3C-SiC [F-43m] / PBE+D3 (remark: doubtful) / hole mass (harmonic mean over directions) 0.492 m_e [experiment: hole mass 0.45 m_e (3C)]
ordered ZnSe0.5Te0.5 [P-4m2, tetragonal] / PBEsol / hole mass (harmonic mean over directions) 0.188 m_e
parascandolaite (potassium magnesium trifluoride) / PBEsol (remark: doubtful) / hole mass (harmonic mean over directions) 2.455 m_e
BGa2AlN4 [P-42m, tetragonal] / PBE+SOC / hole mass (harmonic mean over directions) 0.605 m_e
YGaN2 [P3m1, trigonal] / r²SCAN (remark: doubtful) / hole mass (harmonic mean over directions) 1.678 m_e
rutile magnesium fluoride [P42/mnm, tetragonal], at 6 GPa / PBE+D3(BJ) / hole mass (harmonic mean over directions) 2.845 m_e
KS3Br [R3m, rhombohedral] / r²SCAN / hole mass (harmonic mean over directions) 2.973 m_e
InAl2PAs2 [I-4m2, tetragonal] / PBEsol / hole mass (harmonic mean over directions) 0.202 m_e / shear modulus (Hill average) 35.75 GPa / Young's modulus (Hill average) 91.82 GPa / elastic constant C11 127.6 GPa / elastic constant C12 32.33 GPa
MgO (magnesia) [Fm-3m, cubic], shear strain of +4.5% between the [001] and [110] directions / PBEsol / hole mass (harmonic mean over directions) 0.855 m_e / shear modulus (Hill average) 124.3 GPa / Young's modulus (Hill average) 295.4 GPa / energy relative to the unstrained cell 8.531 meV/atom / shear stress 6.489 GPa [experiment: unstrained MgO (Fm-3m): shear modulus 128 GPa (recommended reference value G0, fully dense), Young's modulus 332 GPa (Kodak Irtran 5)]
antifluorite lithium sulphide [Fm-3m, cubic], +2.4% (111) biaxial strain, out-of-plane dimension fixed / PBE / hole mass (harmonic mean over directions) 0.749 m_e
AlBP2 [P3m1], +1% biaxial strain in the (11-20) plane, other dimensions held / r²SCAN / hole mass (harmonic mean over directions) 0.408 m_e
fluorite CdF2 [Fm-3m], at 5 GPa / GLLB-SC / hole mass (harmonic mean over directions) 1.071 m_e
HfPtSi [F-43m, cubic], +2.4% (001) biaxial strain, out-of-plane dimension fixed / vdW-DF-C09 / hole mass (harmonic mean over directions) 0.416 m_e / energy relative to the unstrained cell 25.25 meV/atom / mean in-plane stress, positive in tension 8.542 GPa
zinc blende indium(III) phosphide [F-43m, cubic], at 6 GPa / GLLB-SC / hole mass (harmonic mean over directions) 0.212 m_e [experiment: InP (F-43m) at ambient pressure: hole mass 0.56 m_e (300 K)]
Li2CN2 (lithium carbodiimide) [I4/mmm, tetragonal], uniaxially strained by +1% along [001] / PBE / hole mass (harmonic mean over directions) 1.169 m_e / energy relative to the unstrained cell 0.343 meV/atom / uniaxial stress, positive in tension 0.959 GPa
ordered Na0.25Li0.75Br [Pm-3m, cubic] / PW91 (remark: doubtful) / hole mass (harmonic mean over directions) 0.896 m_e
2H-SnS2 [P-3m1], -0.5% biaxial strain in the (0001) plane / r2SCAN+D3(BJ) (remark: doubtful) / hole mass (harmonic mean over directions) 1.458 m_e
SrGaSiH [P3m1, trigonal], -1% biaxial strain parallel to (0001) / PBE+D3(BJ) / hole mass (harmonic mean over directions) 0.560 m_e
rock salt quicklime, uniaxially strained by +0.8% along [111] / GLLB-SC / hole mass (harmonic mean over directions) 0.990 m_e
ordered ZnS0.5Te0.5 [R3m, rhombohedral], uniaxially strained by -1.5% along [0001] / GLLB-SC / hole mass (harmonic mean over directions) 0.256 m_e
O3-NaScO2 [R-3m, rhombohedral], +2% biaxial strain parallel to (0001) / PW91 (remark: doubtful) / hole mass (harmonic mean over directions) 2.256 m_e
B1 barium selenide, at 1.5 GPa / GLLB-SC / hole mass (harmonic mean over directions) 0.526 m_e
InI (indium(I) iodide) [Cmcm, orthorhombic] / LDA / hole mass (harmonic mean over directions) 0.172 m_e
zinc blende cadmium telluride [F-43m, cubic], +1.5% biaxial strain parallel to (001) / mBJ / hole mass (harmonic mean over directions) 0.298 m_e [experiment: unstrained CdTe (zincblende, F-43m): hole mass 0.66 m_e]